First-principles data

Calculations on the reaction NH3(g) → N(surface) + 3/2 H2(g) on bare Cu(111) following nitrogen adsorption, 9.1 × 10¹⁴ cm⁻² N added (simulation cell with a 0.66 nm² cross-section parallel to the surface) with r²SCAN+rVV10 (remark: this method missed its lab check; a rebuilt layer, which a real surface needn't reach) yield a mean differential reaction energy over the range from zero to this coverage of 1.82 eV. Calculations on thermal ALD of RhSi on silicon-terminated RhSi(011) (MnP structure type, b < a < c) with [RhCl(PF3)2]2 as the precursor followed by SiH2Cl2 as the co-reactant (doses: 10 Pa for 2 s then 100 Pa for 10 s, with 5 s purges) with a mean-field microkinetic model on r²SCAN+rVV10//rev-vdW-DF2 (worse than guessing on published processes) (remark: this model missed its lab check; growth from the precursor alone may be false; some by-products' volatility is assumed; saturation is unsure, as dense layers rebuild the surface; no growth of RhSi; that may be false, as this functional puts deposition too far uphill) yield a net Rh loading per cycle at T = 100 °C of 0.00 atoms/nm² and a net Si loading per cycle at T = 100 °C of 0.00 atoms/nm². Calculations on CuInP2S6 (monolayer, structure type CuInP2S6) (in a form with the mobile ion in the middle plane, moved towards the other metal, on the polar form's lattice) with r2SCAN meta-GGA (remark: not checked against measurements) yield an energy measured from the polar state of 266.37 meV per 10-atom cell. Calculations on gaseous PtOBr (name: bromooxoplatinum) with binary-encounter-Bethe (BEB) theory on Hartree-Fock orbitals with an ωB97M-V threshold (remark: not checked against measurements; its ionization threshold is unsure; Hartree-Fock's electronic state may differ from DFT's; a ground state's spin is unsure; spin-contaminated) yield a peak electron-impact total ionization cross section (TICS) of 10.1 Å² and an energy of the electron-impact ionisation cross-section maximum of 76 eV. With r²SCAN+rVV10, we obtain for the reaction (O)2Zr(C5H5)(NMe2)* + H2O → (O)2Zr(C5H5)(OH)* + HNMe2 (co-reactant's ligand exchange; following O-H* + ZrCp(NMe2)3 → O-Zr(C5H5)(NMe2)2* + HNMe2 and then O-H* + O-Zr(C5H5)(NMe2)2* → (O)2Zr(C5H5)(NMe2)* + HNMe2; the grafted Zr is bonded to three O of the surface) on hydroxylated monoclinic ZrO2(-111), with 4.5 bridging OH per nm² (1.33 nm² cell) (remark: this method missed its lab check on barriers) an activation barrier relative to the adsorbed state of 0.81 eV, a TS energy vs. separated reactants of -0.36 eV, an activation energy of the reverse reaction starting from the adsorbed products of 1.35 eV and an energetic span δE, max(Ej − Ei) with state j after state i, desorption included of 1.33 eV. With PBEsol ΔSCF on r²SCAN+rVV10 geometries, we obtain for a C atom (in C6H15O3Si; bonded to 3 H and C; one of 3 alike) of the adsorbed product of the step Si-H* + Si(OEt)4 → Si-Si(OEt)3* + EtOH on Si(100)-(2×1):H with H–Si–Si–H dimers (adsorbate coverage of 0.85 per nm²) (remark: not checked against measurements; the product may have lower forms) a core-level C 1s binding-energy shift (relative to C bonded to 3 H and C in gaseous Si(OEt)4) of -0.65 eV. Calculations on the reactant complex of the gas-phase oxidative addition Ru(tmm)(CO)2 + CH3CH2I → Ru(C2H5)(tmm)I(CO)2 (singlet; tmm: trimethylenemethane) with PBE0-D3(BJ)//ωB97X-D3(BJ) (remark: not checked against measurements) yield a relative enthalpy ΔH at 298 K (isolated reactants taken as zero) of -105.4 kJ/mol. With ωB97M-V//ωB97X-D3(BJ), we obtain for the homogeneous gas reaction of RhCl3 with N2O yielding RhOCl3 and N2 by transfer of an oxygen atom a quantum tunnelling correction factor at 100 °C from the Eckart model for the highest transition state of 1.4, a quantum tunnelling correction factor at 200 °C from the Eckart model for the highest transition state of 1.2, a quantum tunnelling correction factor at 300 °C from the Eckart model for the highest transition state of 1.2 and a quantum tunnelling correction factor at 400 °C from the Eckart model for the highest transition state of 1.1.